Simulation summary

With r2SCAN+rVV10, we obtain for rhombohedral Ce7FeBr12 [R-3] a computed least direct gap of 0.18 eV. With HSE, we obtain for stannite Cu2CoGeS4 a computed least direct gap of 1.93 eV. With HSE, we obtain for monoclinic K3HoY2Se6 [C2/m] (remark: 4f levels left out) a computed least direct gap of 3.29 eV. Calculations on orthorhombic Ba2ZnAsP [Pmmn] with HSE yield a computed least direct gap of 0.70 eV and a computed band gap with spin-orbit coupling of 0.63 eV.